{"formula": "Cr3RuAs4", "sg": "P2/m", "xc": "PBEsol", "unit-cell parameter a [Å]": 5.484, "cell parameter along the b axis [Å]": 3.659, "c-axis length [Å]": 6.172, "crystallographic density D_x [g/cm^3]": 7.466, "⟨d_NN⟩ [Å]": 2.488, "β (conventional cell) [deg]": 90.28}
{"formula": "PbSi2Ge3", "sg": "C222, orthorhombic", "case": "biaxially strained by -1.5% in the (010) plane", "xc": "PBE", "unit-cell parameter a [Å]": 5.751, "cell parameter along the b axis [Å]": 17.74, "c-axis length [Å]": 5.802, "crystallographic density D_x [g/cm^3]": 5.401, "⟨d_NN⟩ [Å]": 2.480, "minimum distance from Pb to its nearest neighbors [Å]": 2.680}